DFT results

According to TM, ordered Hg<sub>0.5</sub>Zn<sub>0.5</sub>S<sub>0.75</sub>Se<sub>0.25</sub>(010) surface [Cm] (film thickness 10.0 Å) has an E<sub>vac</sub> − E<sub>CBM</sub> of 4.35 eV.
At the DFT (r2SCAN) level, a neutral vacancy on the titanium sublattice in Ta<sub>2</sub>WTi<sub>2</sub>C<sub>5</sub> [R-3m] (40 atoms per supercell, pure elements as reference) shows a defect formation energy of 5.79 eV.
At the optB86b-vdW level, SnPbSSe [Cm] shows a calculated widest band gap in the vicinity of the Fermi level of 0.827 eV and a calculated ε(lowest unoccupied) − ε(highest occupied) of 0.827 eV.
According to DFT (LDA), SnCs<sub>2</sub>BrI<sub>3</sub>(100) surface [Immm] (film thickness 14.4 Å) has an E<sub>vac</sub> − E<sub>CBM</sub> of 3.52 eV.
At the DFT (PBEsol) level, P substituting for S (site 2 of 4) in ZrSn3S6Te2 [Cm] (1 in 12) shows a N(E) within ~0.4 eV of E<sub>F</sub> of 0.252 states/eV per atom.
According to hybrid DFT (HSE06), a neutral bismuth-on-rhodium antisite defect in Bi<sub>4</sub>Pt<sub>2</sub>Rh [C2/m] (cell size N<sub>atoms</sub> = 28) has a N(E) within ~0.4 eV of E<sub>F</sub> of 0.411 states/eV per atom.
According to HLE16, B<sub>5</sub>P<sub>2</sub>AsSb<sub>2</sub> [P1] has a harmonic mean of the directional hole effective masses of 0.335 mₑ.
According to hybrid DFT (HSE06), a slab cut parallel to the (001) plane of InTi<sub>3</sub> (approximately 10 Å in thickness, {10-10}-oriented in the parent hexagonal frame, gallium in place of the outermost indium) has a N(E) within ~0.2 eV of E<sub>F</sub> of 0.675 states/eV per atom.
According to DFT (PBEsol), SrGeN<sub>2</sub>(110) surface [I-42d] (film thickness 4.0 Å) has a surface energy γ of 1.16 J/m².
According to r2SCAN+SOC, a substitutional lithium atom in body-centered cubic W (substituted fraction x = 1/32) has a substitution energy of 1.60 eV.
At the r2SCAN+SOC level, AgAuBaGe<sub>2</sub>(100) surface [I-4m2] (film thickness 6.9 Å) shows a N(E) within ~0.2 eV of E<sub>F</sub> of 0.531 states/eV per atom.
At the DFT (PBEsol) level, CoFe [Pm-3m] (remark: doubtful) shows a N(E) within ~0.4 eV of E<sub>F</sub> of 0.907 states/eV per atom.
At the DFT (r2SCAN) level, Pd<sub>4</sub>Mn(001) surface [I4/m] (film thickness 5.9 Å) (remark: not the ground state) shows a net spin moment of 1.01 Bohr magnetons per atom.
According to DFT (PBEsol), a neutral iridium-on-nickel antisite defect in NiIrSi [P4/nmm] (cell size N<sub>atoms</sub> = 24) has a N(E) within ~0.4 eV of E<sub>F</sub> of 0.769 states/eV per atom.
According to DFT (PBEsol), a neutral vacancy on the titanium sublattice (4-fold site) in VTiCSi [Pmm2] (cell size N<sub>atoms</sub> = 32) has a N(E) within ~0.4 eV of E<sub>F</sub> of 0.655 states/eV per atom.
According to optB88-vdW, IrFe<sub>5</sub>(101) surface [P4/mmm] (film thickness 10.7 Å) has a work function of 3.93 eV.
At the hybrid DFT (HSE06) level, In<sub>2</sub>AgCa<sub>3</sub>(110) surface [P4/mmm] (film thickness 10.5 Å) shows a calculated bandgap energy of 0.00 eV.
At the DFT (PBEsol) level, a neutral lanthanum-on-zinc antisite defect in ZnLa<sub>3</sub>O [Imma] (cell size N<sub>atoms</sub> = 30) shows a N(E) within ~0.4 eV of E<sub>F</sub> of 0.823 states/eV per atom.
According to HSEsol+SOC, the (110) surface of Ta2Co2AlSb [I-42d] (4.1 Å film) (remark: doubtful: it includes the strain energy of another functional's geometry) has a surface energy γ of 2.55 J/m².
According to DFT (LDA), PdRu<sub>3</sub>Zr<sub>2</sub>Si<sub>3</sub> [Amm2] (remark: doubtful: it includes the strain energy of another functional's geometry) has an E<sub>form</sub> of -0.79 eV/atom.
At the DFT (r2SCAN) level, a neutral vacancy on the barium sublattice (next to 6 Se) in Ba<sub>3</sub>Se<sub>2</sub>Po [P-3m1] (cell size N<sub>atoms</sub> = 24) shows an average displacement of first-nearest-neighbor atoms away from the defect site of 0.155 Å and a largest displacement of a host atom of 0.210 Å.
At the HISS level, Ag<sub>2</sub>Pt(100) surface [P2/m] (film thickness 13.8 Å) shows a N(E) within ~0.2 eV of E<sub>F</sub> of 0.292 states/eV per atom.
According to DFT (r2SCAN), Hf2Nb2CoNiGe4 [Cm] has an E<sub>form</sub> of -0.57 eV/atom.
At the DFT (PBEsol) level, BiLi<sub>6</sub>Sb [C2/m] shows an E<sub>form</sub> of -0.60 eV/atom.